First-principles data

Formula, System, Method, Remark, Result
Si(100)-2×1 with the dangling bond of every dimer atom saturated by one H, "etch step (*Si)2(*SiH)CF + HF(g) → (*Si)2CHF + *SiHF (HF breaking the C-Si dimer bond; C in place of the reacting Si atom), simulation cell of 1.18 nm²", r²SCAN+rVV10, -, zero-point vibrational energy (ZPVE) correction to the barrier height from the adsorbed state -0.07 eV; change in zero-point energy from the separated reactants to the transition state 0.00 eV; zero-point energy correction to the adsorption energy prior to reaction 0.07 eV; zero-point vibrational energy (ZPVE) contribution to the reaction energy from isolated reactants to product 0.13 eV
NHN(a) → NH(a) + N(a) on the Mo(111) facet, -, harmonic transition-state theory on optB88-vdW//rev-vdW-DF2, the same calculation in rev-vdW-DF2 missed its lab check on barriers, lg(k_fwd/s⁻¹) at 200 °C 12.5; lg(k_fwd/s⁻¹) at 300 °C 12.6; lg(k_fwd/s⁻¹) at 400 °C 12.7; base-10 logarithm of the per-site reverse rate constant in s⁻¹ at 300 °C and unit coverages -4.7
"wz-AlN:Mg,Ta with 16.7% Mg and 8.33% Ta as percentages of all cation sites", "(0001) film, biaxial strain ε = +2%, one quasi-random cation arrangement in an Al36Mg8Ta4N48 cell", DFT-PBEsol, the same calculation in r2SCAN+rVV10 missed its lab check, ε∞ (E ⊥ c) 5.03; ε∞ (E ∥ c) 5.35
clean amorphous HfO2, "reaction Hf(NEtMe)4 → Hf(NEtMe)3* + NEtMe* (Hf(NEtMe)4 = tetrakis(ethylmethylamido)hafnium), A = 1.19 nm² per cell", ωB97M-V//r²SCAN+rVV10, r2SCAN+rVV10 missed its lab check on barriers; crowded by its periodic images; one patch of a glass that a learned potential made, transition-state energy relative to the separated reactants -3.63 eV
α-cristobalite SiO2(101) with 4.9 Q³ silanols/nm², "surface O atom (bonded to Si, and to Si of the adsorbate; 0.4 Å below the adsorbate-free surface's top heavy atom) beside the adsorbed product of the step O-Si(nPr)Cl2* + H2O → O-Si(nPr)Cl(OH)* + HCl (earlier: Si(nPr)Cl3 binds at O-H and loses Cl as HCl), coverage = 0.61/nm2", r²SCAN ΔSCF on r²SCAN+rVV10 geometries, "its lab check passed, but had no case like this; the product may have lower forms", "O 1s core ionization energy (relative to the vacuum level of the surface with no adsorbate, calibrated using one experimental peak) 537.84 eV; XPS chemical shift of O 1s from the substrate component -0.14 eV; ΔBE_initial(O 1s) vs. substrate peak -0.04 eV; final-state (screening) contribution to the O 1s binding energy shift from the substrate line -0.10 eV"
w-GaN:Gd with Gd at 8.33% of cation sites, "(0001) film, biaxial strain ε = 0%, one quasi-random cation arrangement in a Ga44Gd4N48 cell", DFT-r2SCAN, not checked against measurements, a-axis lattice parameter 3.242 angstrom; c-axis lattice constant 5.231 angstrom
adsorbed NbCl5 on clean NiAl(110), 1.08 intact molecules per nm², r²SCAN+rVV10, this method missed its lab check, "energy of adsorption, negative when adsorption is favorable -2.26 eV"
amorphous HfAl2O5, "reaction Al-O + NH3 → Al-NH2 + H-O of one molecule with one Al-O bond, at one 1.8 Å bond picked for a low transition state, with the attacked Al bonded to 4 O, and the leaving O to 3 Al at angles of 120° and 131° to the bond", r²SCAN+rVV10, "barely checked against measurements; a learned potential made the glass; other bonds change too; probably about 0.2 eV too low, to judge by coupled cluster on molecules; the search is unsure in glasses with a metal; includes the molecule's move from another atom, where it may react more easily", barrier height from the molecule's lowest-energy configuration adjacent to the bond 0.32 eV
otherwise H-passivated Si(001)-2×1 surface, "reaction SnCl4(g) → SnCl3* + Cl* (dissociative adsorption) at the two atoms of one dimer (bare Ge and bare Ge), A = 2.36 nm² per surface cell", r²SCAN+rVV10, this method missed its lab check on barriers; no saddle was found, activation energy relative to the initial point of the path 0.00 eV
Al(C2H5)(CH3O) adspecies on the Al termination of Al3Ta(110), -, optB88-vdW//rev-vdW-DF2, the same calculation in rev-vdW-DF2 missed its lab check, "reaction energy to form it from solid aluminum and gaseous CH4, H2O and H2 0.05 eV"
plasma-free ALD of Ru metal on Ru(0001) with [RuCl2(CO)3]2 and HCHO, "doses: 10 Pa for 2 s then 100 Pa for 10 s, with 5 s purges", a mean-field microkinetic model on optB88-vdW//rev-vdW-DF2 (worse than guessing on published processes), "this model missed its lab check; the model has no sink for the precursor's carbon, so any that stays limits growth", "lower bound of the atomic layer deposition temperature window, scanned over 50–400 °C 200 °C"
cluster of 4 Ru atoms on TiN(111) where the next N layer is replaced in full by NH, "lowest total energy among the structures sampled, no cluster-surface reaction", DFT-PBEsol, the same calculation in r2SCAN+rVV10 missed its lab check; rests on an intact structure that is metastable against reacting with the surface; an idealized termination, island binding energy per atom with respect to well-separated adatoms (> 0 if bound) 0.29 eV; E_form per atom (vs. bulk metal) 3.03 eV; mean adsorption energy per atom relative to free atoms (positive = exothermic) 4.74 eV; fragmentation energy into adsorbed clusters of 2 and 2 atoms 3.39 eV
gaseous GaCp⁺, "doublet, cation of: (cyclopentadienyl)gallium", ωB97X-D3(BJ), -, minimum Ga–C distance between central atom and ligand 2.733 angstrom; longest center-to-ligand Ga–C distance 2.762 angstrom
the reaction Al(CH3CH(CH2)CH3)3F* → Al(CH3CH(CH2)CH3)2F* + CH3CH(CH2)CH3* on Al-terminated γ-TiAl(110), -, optB88-vdW//rev-vdW-DF2, this method puts whole depositions too far uphill, reaction energy for separately adsorbed reactants and products 0.00 eV
"Cs–Cs pair (neutral atoms, isolated)", "lowest state found, referenced to the free atoms", scalar-relativistic Hartree-Fock, not checked against measurements, potential energy of interaction with the atoms 1.4 Å apart 104.0 eV; potential energy of interaction with the atoms 1.5 Å apart 77.98 eV; potential energy of interaction with the atoms 1.6 Å apart 59.05 eV; potential energy of interaction with the atoms 1.8 Å apart 33.63 eV; potential energy of interaction with the atoms 2 Å apart 19.32 eV; potential energy of interaction with the atoms 2.2 Å apart 11.35 eV
"amorphous Si2N2O with 1.7 NH2, 3.4 OH and 3.4 NH per nm²", "RuO4 adsorbed, 1.18 nm² cell", r²SCAN+rVV10, an electron probably moves on adsorption; one patch of a glass that a learned potential made; the slab has a lower form, change in the cell's dipole moment on adsorption (positive if its positive end points outward) -0.13 e Å; zero-point energy (ZPE) contribution to the adsorption energy 0.01 eV; harmonic adsorption entropy at 250 °C and 1 bar -139 J/(mol K)
gaseous MoO2(OEt), name: ethoxodioxomolybdenum, ωB97X-D3(BJ), -, minimum Mo–O distance between central atom and ligand 1.681 angstrom; longest center-to-ligand Mo–O distance 1.854 angstrom; smallest O–Mo–O bond angle 113 °; largest ∠O–Mo–O 120 °
wurtzite Al0.67Sc0.33N with Hf on 6.25% of the cation sites and compensating vacancies on 2.08% of the cation sites, "stress-free, one quasi-random Al28Sc16Hf3N48 cell", DFT-HSE06, the same calculation in r2SCAN+rVV10 missed its lab check, ε∞ (E ⊥ c) 4.88; ε∞ (E ∥ c) 5.15
gas-phase reaction TiF4(OMe2) → TiF4 + Me2O, -, PBE0-D3(BJ), not checked against measurements, reaction enthalpy for bond cleavage at 298 K 54.0 kJ/mol; ΔS of reaction at T = 298 K and p = 1 bar 144 J/(mol K)
perovskite-type SrTiO3, "(111) film clamped to the lattice of SrMoO3, space group Cc, pseudocubic axes a ≤ b ≤ c", PBEsol on r²SCAN+rVV10 geometries, not checked against measurements; functionals give different space groups, average a-axis dynamical effective charge of oxygen -3.07 e; mean Born charge of oxygen in the b direction -3.11 e; mean O Born charge Z* parallel to the c axis -3.12 e
the gas-phase reaction Zr(CH3)2Cp2 → Zr(CH3)2Cp + Cp, -, ωB97M-V//PBE0-D3(BJ), not checked against measurements, 298 K enthalpy of reaction 432.5 kJ/mol
the Σ13 (31-40) twin boundary in WC-type MoP, -, RPBE, not checked against measurements, interfacial energy of the grain boundary 1.099 J/m²
Σ5 (310)[001] symmetric tilt grain boundary in L1_2-type Al3Sc doped with interstitial fluorine, segregant areal density 0.95 nm^-2, PBEsol + Landauer transport, the same calculation in r2SCAN missed its lab check on pure metals' clean boundaries; may not be converged, Δγ_GB (specific resistance change from the clean GB) 0 fΩ m²; resistance-area product 1.76 fΩ m²; R̄ 50.6 %; Landauer G/A 0.2873 ×10¹⁵ S/m²
single interstitial Ga atom in a-Al2O3, "charge state q = +1, arithmetic mean over cells", PBEsol on r²SCAN geometries, not checked against measurements; a learned potential made the glass; a lower path may be missing, migration barrier over 10 Å from the lowest-energy site 3.58 eV
"P21/c ZrO2 co-doped with 12.5% La and 6.25% Ce on the cation sublattice, charge-compensated by vacancies on 3.12% of O sites", "no applied stress, one SQS realization with cell contents Zr26La4Ce2O62", DFT-r2SCAN, not checked against measurements, mean electronic dielectric constant 4.86
"hydroxylated monoclinic ZrO2(-111), with 4.5 bridging OH per nm²", "band of the O-H stretch of weakly hydrogen-bonded OH bonded to two Zr (one mode per cell) at the reacting site after the step O-H* + HfCl4 → O-HfCl3* + HCl, 1.3 nm² cell", r²SCAN+rVV10, such values missed their lab check in r2SCAN+rVV10; the product may have lower forms; rough for a hydrogen-bonded group, fundamental frequency in the Morse oscillator model 3462 cm-1
Co/Si-terminated CoSi2(110) with one Si atom in the outermost plane replaced by Ge, -, BEEF-vdW on rescaled rev-vdW-DF2 geometries, the same calculation in rev-vdW-DF2 missed its lab check on pure metals, "Ge-for-Si substitution energy vs. solid germanium and silicon 0.03 eV; E_seg (vs. equivalent site 3.8 Å deep, negative when this site is preferred) -0.71 eV"
Sb on Mo's site in free-standing monolayer 2H-MoSe2, -, dielectric-dependent range-separated hybrid r²SCAN, the defect holds the carrier little better than the perfect sheet does; such values missed their lab check, (-/2-) defect level above the top of the valence band 2.54 eV; (-/2-) defect level below the bottom of the conduction band -0.10 eV; vacuum-aligned ε(-1/-2) -3.45 eV
gas-phase dissociation CuCl(NH2)⁺ (rearranged) → CuCl⁺ + NH2, -, ωB97M-V//ωB97X-D3(BJ), not checked against measurements; the double hybrid and the other functionals disagree, dissociation energy D_0 3.28 eV
near-interfacial O_i defect in an a-Al2O3/a-InGa3Zn2O8 stack, "0.9 Å into the amorphous InGa3Zn2O8 from interface 2, bonded to 1 Al + 1 In + 1 O at charge +2, bonded to 1 Ga + 1 In + 1 Zn at charge -2, Fermi level at the VBM of amorphous InGa3Zn2O8, against O2 molecules", DFT-r2SCAN, one site in one model; not checked against measurements, E_f (q = +1) 0.99 eV; E_f (q = 0) 0.88 eV
clean Cu(111) compared with amorphous SiO2 with an OH density of 4.1 nm⁻², "initial uptake of (cyclopentadienyl)tris(dimethylamido)hafnium after the inhibitor 1-hexyne (100 Pa; a full layer wherever it stays), 10 Pa precursor partial pressure", transition-state theory on optB88-vdW//r²SCAN+rVV10 (no better than guessing on published processes), "r2SCAN+rVV10 missed its lab check on sticking probabilities; first steps on ideal surfaces, not a film's selectivity; one patch of a glass that a learned potential made; the slab has a lower form; this approach missed its lab check on selectivity; uptake on Cu(111) is rough", log10 of the ratio of the uptake rate on Cu(111) to that on SiO2 at 150 °C -0.1; log10 of the ratio of the uptake rate on Cu(111) to that on SiO2 at 250 °C -43.2; log10 of the ratio of the uptake rate on Cu(111) to that on SiO2 at 350 °C -37.7
amorphous-phase Ga2O3, "Ga atom (bonded to 4 O and 1 H; to 4 O without the defect; 1.87 Å from the defect) at an O vacancy holding two H (charge 0; as two H on metals; the missing O was bonded to 3 Ga; nearest metals Ga at 1.6 Å, Ga at 1.8 Å, Ga at 2.7 Å, Ga at 2.8 Å and Ga at 3.4 Å)", LAK on r²SCAN geometries, such values missed their lab check; a learned potential made the glass, ⁷¹Ga QCC (C_Q) 25.0 MHz